Computed values

We ran r²SCAN+rVV10 on Ru(acac)3 adsorbed on amorphous Al2O3 with 7.2 OH per nm² (coverage 0.45 per nm², intact) (remark: partly dissociated, with a bond stretched by over 18%; one small patch, and a learned potential made the glass; the surface is metastable, as it has a lower form; a bond of the surface opens) and found that its deformation energy of the surface is 1.43 eV, its deformation energy of the adsorbate is 2.28 eV, its interaction energy of the deformed adsorbate and surface is -5.69 eV and its nonlocal dispersion term of the adsorption energy is -0.71 eV. We ran r²SCAN+rVV10 on adsorbed Mo(CO)6 on Si(111):H with every surface Si site bearing one H (coverage 0.87 per nm², intact) and found that its shortest nonbonded distance from adsorbate O to surface H is 2.77 Å. When Bi(Hf) in monoclinic HfO2 (net spin 0 μB at charge +1 and 1 μB at charge 0) is calculated with DD-r²SCAN + one-dimensional multiphonon theory with HSE06 coupling (remark: one charge is never the lowest (negative U); the host also self-traps holes; other routes probably dominate; depends on where the coupling is taken; such values missed their lab check badly, and real capture can be far faster), the direct multiphonon capture cross-section at 300 K (hole capture at charge 0) is 1.1e-21 cm². When wz-Al0.75Sc0.25N with a cation-site Gd concentration of 8.33% (stress-free, one quasi-random Al32Sc12Gd4N48 cell) is calculated with r²SCAN+rVV10, the effective coordination number of Al is 4.0, the mean bond length of Al is 1.910 Å, the effective coordination number of Gd is 4.1, the mean bond length of Gd is 2.232 Å, the effective coordination number of Sc is 4.0 and the mean bond length of Sc is 2.086 Å.